{"compound": "amorphous phase of In-Ga-Zn-O with 1:1:2 cation stoichiometry", "system": "O atom (of those within 4 Å) whose 1s level changes most at an O vacancy (charge +2)", "method": "r2SCAN with a full core hole", "remark": "such values missed their lab check; a learned potential made the glass; some sites aren't minima in HSE06; most sites include a lasting rearrangement of the glass", "1-standard-deviation spread in the center of gravity of the O K-edge absorption spectrum over 35 sites [eV]": 0.24, "mean O K-edge absorption centroid energy of the 3 O atoms bonded to 1 Ga and 2 Zn (window 528–548 eV, broadening 1 eV, energy scale calibrated to the measured peak of ZnO) [eV]": 538.66, "mean O K-edge absorption centroid energy of the 5 O atoms bonded to 1 Ga and 3 Zn (window 528–548 eV, broadening 1 eV, energy scale calibrated to the measured peak of ZnO) [eV]": 538.51, "mean O K-edge absorption centroid energy of the 3 O atoms bonded to 2 In and 2 Zn (window 528–548 eV, broadening 1 eV, energy scale calibrated to the measured peak of ZnO) [eV]": 538.26, "normalized first moment of the O K-edge absorption spectrum over 528–548 eV (1 eV broadening, calibrated to the measured ZnO peak, 3-site average for O bound to 1 In, 1 Ga and 1 Zn) [eV]": 538.54, "normalized first moment of the O K-edge absorption spectrum over 528–548 eV (1 eV broadening, calibrated to the measured ZnO peak, 5-site average for O bound to 1 In, 1 Ga and 2 Zn) [eV]": 538.49}